Simulation summary

According to r2SCAN, K₄ZnP₂ (112̄0) (R3̄m, #166) (film 13.9 angstroms in thickness) has an ionization potential of 2.81 eV.